Computed values

r²SCAN+rVV10 gives a 6L WSe2 stack with AbA BcB CaC BcB CaC AbA stacking (anion positions in capital letters, lowest atomic plane first) (remark: not checked against measurements) an interlayer binding energy (per interface) of 21.92 meV/Å².